LDA gives Mg-Ta codoped zincblende AlN with 16.7% and 8.33% of the cations replaced, respectively (σ = 0, single SQS configuration, Al₃₆Mg₈Ta₄N₄₈) (remark: not checked against measurements) an energy relative to the wurtzite phase of 115.1 meV per formula unit.
r2SCAN predicts that polar orthorhombic (Pca21) HfO2 with La on 3.12% of the cation sites, Gd on 3.12% of the cation sites and compensating vacancies on 1.56% of the O sites (stress-free, one quasi-random Hf30LaGdO63 cell, single domain, axis 1 the long one and 3 along the polarization as counted from fluorite) (remark: not checked against measurements) has a piezoelectric constant e33 of -1.38 C/m², a piezoelectric constant e31 of -1.71 C/m², a piezoelectric constant e32 of -1.59 C/m², a piezoelectric constant e15 of -0.28 C/m² and a piezoelectric constant e24 of 0.57 C/m².
rev-vdW-DF2 predicts that Ni(dmap)2 adsorbed on Al/Ni-terminated NiAl(110) (dmap: 1-dimethylamino-2-propoxide) has a zero-point energy change on adsorption of 0 eV, a net Bader charge on the adsorbate of -0.77 e, a work function change on adsorption (one adsorbate per 1.64 nm²) of -1.58 eV and a highest harmonic wavenumber of the adsorbate of 3080 cm-1.
r2SCAN predicts that Ga_W in a-WN (sample mean, one value per site) (remark: not checked against measurements; a learned potential made the glass; only 1 site gave a value; sites were chosen for an easy hop of the host's atom) has a barrier to hop into a neighbouring W vacancy of 0.19 eV.